First-principles data

[DFT-PBEsol] Sr2ZrTiO6 in P4mm: formation energy = -3.5 eV per atom
[DFT-PBEsol] WC-type MoN in P-6m2: formation energy = -0.5 eV per atom; vs expt.: MoN (phase not stated): formation enthalpy = -0.363 eV/atom
[DFT (r2SCAN)] TaVSe5 in I4mm (remark: doubtful: it includes the strain energy of another functional's geometry): formation energy = -0.3 eV per atom
[MACE-MPA-0 (machine-learned potential)] Sr2CdOsO6 in Fm-3m: formation energy = -1.9 eV per atom
[MACE-MPA-0 (machine-learned potential)] SrCaZrTiO6 in F-43m: formation energy = -3.3 eV per atom
[AM05] AlBiSc2O6 in R32 (remark: doubtful: it includes the strain energy of another functional's geometry): formation energy = -2.6 eV per atom
[DFT (LDA)] Ti3AlN4 in R-3m: formation energy = -2.1 eV per atom
[AM05] L12 ZnPt3 in Pm-3m: formation energy = -0.3 eV per atom
[MACE-MPA-0 (machine-learned potential)] SrFeCdBi in I4/mmm: formation energy = 0.0 eV per atom
[TPSS] Hf3VN4 in Imm2 (remark: doubtful: it includes the strain energy of another functional's geometry): formation energy = -1.6 eV per atom
[DFT-PBE] Ga8PAs7 in Pm: formation energy = -0.4 eV per atom
[DFT-PBE] Cd6PAs3 in R-3m: formation energy = 0.1 eV per atom